CoIn₂ [I4/mcm] by r2SCAN meta-GGA (remark: doubtful) → second-order elastic constant C33 232.5 GPa, second-order elastic constant C44 40.59 GPa, Hill-averaged Poisson ratio 0.276, isotropic aggregate VP 4.551 km/s, speed of sound (shear waves, polycrystal) 2.530 km/s, Debye temperature (elastic) 313.4 K